First-principles data

According to LAK on r²SCAN geometries, an O atom (neighbours Zn at 2.11 Å (which has 4 O), In at 2.17 Å (4 O), In at 2.31 Å (6 O), In at 2.35 Å (6 O), In at 2.54 Å (4 O); 2.87 Å from the defect) at an O vacancy (charge +1; the missing O was bonded to 4 In; nearest metals In at 1.9 Å, In at 2.0 Å, In at 2.5 Å, Zn at 2.9 Å and In at 3.0 Å) in In-Zn-O in the amorphous phase (In:Zn at. ratio 1:2) (remark: not checked against measurements; a learned potential made the glass; it may ionize in a larger cell; this form is never the stable one in HSE06) has a ¹⁷O Fermi contact term of -92.0 MHz, a principal ¹⁷O hyperfine coupling constant of smallest magnitude of -75.0 MHz, a principal ¹⁷O hyperfine coupling constant of intermediate magnitude of -75.0 MHz and a ¹⁷O hyperfine coupling A$_{zz}$ (largest-magnitude principal value) of -128 MHz.
At the r2SCAN level, an O atom (neighbours Ga at 1.94 Å (which has 5 O), Ga at 2.10 Å (6 O), In at 2.25 Å (5 O), In at 2.28 Å (3 O); 2.38 Å from the defect) at an O vacancy holding one H (charge 0; as H on metal; the missing O was bonded to 2 In and 1 Ga; nearest metals Ga at 1.8 Å, In at 2.2 Å, In at 2.3 Å, Ga at 3.0 Å and Ga at 3.4 Å) in In-Ga-O in the amorphous phase (In:Ga at. ratio 1:2) (remark: not checked against measurements; a learned potential made the glass; this form is never the stable one in HSE06) shows a ¹⁷O Fermi contact term of -25.9 MHz, a principal ¹⁷O hyperfine coupling constant of smallest magnitude of -17.3 MHz, a principal ¹⁷O hyperfine coupling constant of intermediate magnitude of -17.7 MHz and a ¹⁷O hyperfine coupling A$_{zz}$ (largest-magnitude principal value) of -42.7 MHz.
According to r2SCAN, an O atom (neighbours Ga at 1.82 Å (which has 4 O), Ga at 1.94 Å (5 O), Ga at 1.95 Å (4 O); 4.22 Å from the defect) at an O vacancy holding one H (charge 0; as H on metal; the missing O was bonded to 1 In and 3 Ga; nearest metals Ga at 1.8 Å, Ga at 2.0 Å, Ga at 2.4 Å, In at 2.5 Å and Ga at 3.3 Å) in amorphous mixed oxide of indium, gallium and zinc in the atomic proportions 1:4:1 (remark: not checked against measurements; a learned potential made the glass; this form is never the stable one in HSE06) has a ¹⁷O Fermi contact term of -80.0 MHz, a principal ¹⁷O hyperfine coupling constant of smallest magnitude of -67.0 MHz, a principal ¹⁷O hyperfine coupling constant of intermediate magnitude of -68.0 MHz and a ¹⁷O hyperfine coupling A$_{zz}$ (largest-magnitude principal value) of -104 MHz.
According to LAK on r²SCAN geometries, an O atom (neighbours Zn at 1.93 Å (which has 3 O), Zn at 1.93 Å (4 O), Zn at 1.99 Å (4 O), Zn at 2.27 Å (4 O); 2.51 Å from the defect) at interstitial H (charge 0; as H on metal; nearest metals Zn at 1.7 Å, Zn at 1.9 Å, Ga at 2.9 Å, Zn at 3.6 Å and Ga at 3.7 Å) in Ga-Zn-O in the amorphous phase (Ga:Zn at. ratio 1:2) (remark: a learned potential made the glass; the structure isn't a minimum in HSE06; this form is never the stable one in HSE06) has a ¹⁷O Fermi contact term of -35.5 MHz, a principal ¹⁷O hyperfine coupling constant of smallest magnitude of -14.9 MHz, a principal ¹⁷O hyperfine coupling constant of intermediate magnitude of -15.6 MHz and a ¹⁷O hyperfine coupling A$_{zz}$ (largest-magnitude principal value) of -76.0 MHz.
At the LAK on r²SCAN geometries level, an O atom (neighbours Zn at 1.91 Å (which has 4 O), Zn at 1.99 Å (4 O), Zn at 2.08 Å (4 O), In at 2.27 Å (6 O); 2.49 Å from the defect) at an O vacancy holding two H (charge +1; as two H on metals; the missing O was bonded to 1 In and 3 Zn; nearest metals Zn at 2.0 Å, Zn at 2.1 Å, In at 2.2 Å, Zn at 2.8 Å and Zn at 3.3 Å) in amorphous mixed oxide of indium, gallium and zinc in the atomic proportions 3:1:1 (remark: a learned potential made the glass; the structure isn't a minimum in HSE06; this form is never the stable one in HSE06) shows a ¹⁷O Fermi contact term of -22.7 MHz, a principal ¹⁷O hyperfine coupling constant of smallest magnitude of -0.6 MHz, a principal ¹⁷O hyperfine coupling constant of intermediate magnitude of -0.9 MHz and a ¹⁷O hyperfine coupling A$_{zz}$ (largest-magnitude principal value) of -66.5 MHz.
At the r2SCAN level, an O atom (neighbours Ga at 1.85 Å (which has 4 O), Zn at 1.93 Å (3 O), Zn at 2.07 Å (4 O), Zn at 2.14 Å (4 O); 2.88 Å from the defect) at interstitial H (charge 0; as H on metal; nearest metals Zn at 1.7 Å, Zn at 1.9 Å, Ga at 3.1 Å, Zn at 3.4 Å and Ga at 3.6 Å) in amorphous Ga-Zn oxide (Ga:Zn = 1:1) (remark: a learned potential made the glass; the structure isn't a minimum in HSE06; this form is never the stable one in HSE06) shows a ¹⁷O Fermi contact term of -13.5 MHz, a principal ¹⁷O hyperfine coupling constant of smallest magnitude of -3.5 MHz, a principal ¹⁷O hyperfine coupling constant of intermediate magnitude of -3.7 MHz and a ¹⁷O hyperfine coupling A$_{zz}$ (largest-magnitude principal value) of -33.2 MHz.
According to HSE06 on r²SCAN geometries, an O atom (neighbours Ga at 1.82 Å (which has 3 O), Zn at 2.07 Å (4 O), Zn at 2.12 Å (5 O), In at 2.38 Å (6 O); 2.65 Å from the defect) at an O vacancy (charge +1; the missing O was bonded to 2 Ga and 1 Zn; nearest metals Ga at 1.8 Å, Ga at 2.0 Å, Zn at 2.5 Å, Zn at 3.1 Å and In at 3.3 Å) in amorphous phase of InGaZnO$_4$ (270 K/ps quench) (remark: not checked against measurements; a learned potential made the glass; this form is never the stable one in HSE06) has a ¹⁷O Fermi contact term of -34.9 MHz, a principal ¹⁷O hyperfine coupling constant of smallest magnitude of -19.0 MHz, a principal ¹⁷O hyperfine coupling constant of intermediate magnitude of -19.4 MHz and a ¹⁷O hyperfine coupling A$_{zz}$ (largest-magnitude principal value) of -66.1 MHz.
At the HSE06 on r²SCAN geometries level, an O atom (neighbours Ga at 1.89 Å (which has 4 O), Zn at 1.96 Å (4 O), Zn at 2.00 Å (4 O), Zn at 2.14 Å (4 O); 2.67 Å from the defect) at an O vacancy (charge +1; the missing O was bonded to 4 Zn; nearest metals Zn at 1.9 Å, Zn at 2.0 Å, Zn at 2.3 Å, Zn at 2.5 Å and Zn at 2.6 Å) in amorphous mixed oxide of indium, gallium and zinc in the atomic proportions 1:3:6 (remark: not checked against measurements; a learned potential made the glass; it may ionize in a larger cell; this form is never the stable one in HSE06) shows a ¹⁷O Fermi contact term of -61.9 MHz, a principal ¹⁷O hyperfine coupling constant of smallest magnitude of -56.1 MHz, a principal ¹⁷O hyperfine coupling constant of intermediate magnitude of -56.6 MHz and a ¹⁷O hyperfine coupling A$_{zz}$ (largest-magnitude principal value) of -73.1 MHz.